Calculated properties

1. Ba2HgAsSb (P21/m): DFT (PBEsol) Hill shear modulus 13.57 GPa, Young's modulus E in the Hill approximation 34.95 GPa, ν_VRH 0.288, polycrystalline longitudinal sound velocity 2.683 km s⁻¹, isotropic aggregate VS 1.465 km s⁻¹, θD from the mean sound velocity 148.3 K
2. Ba4Ca3MgGe4 (Pm): PET-OMAD-S (machine-learned potential) Hill shear modulus 18.19 GPa, Young's modulus E in the Hill approximation 45.65 GPa, maximum zone-centre vibrational frequency of the computational cell 200.7 cm^-1, enthalpy of mixing ΔH_mix from the Pnma end members BaCaGe and BaMgGe 4.867 meV atom⁻¹, ν_VRH 0.255, polycrystalline longitudinal sound velocity 3.541 km s⁻¹
3. monoclinic ordered Ag₂Si₀.₅Ge₀.₅Te₃ (#8): SevenNet-0 (machine-learned potential) Hill shear modulus 7.49 GPa, Young's modulus E in the Hill approximation 21.04 GPa, maximum zone-centre vibrational frequency of the computational cell 331.9 cm^-1, enthalpy of mixing ΔH_mix from the Cmc21 end members Ag₂SiTe₃ and Ag₂GeTe₃ -0.848 meV atom⁻¹, ν_VRH 0.404, polycrystalline longitudinal sound velocity 2.874 km s⁻¹
4. YMoN3 (Pmc21): SevenNet-l3i5 (machine-learned potential) Hill shear modulus 43.91 GPa, Young's modulus E in the Hill approximation 115.4 GPa, ν_VRH 0.314, polycrystalline longitudinal sound velocity 5.385 km s⁻¹, isotropic aggregate VS 2.802 km s⁻¹, θD from the mean sound velocity 392.3 K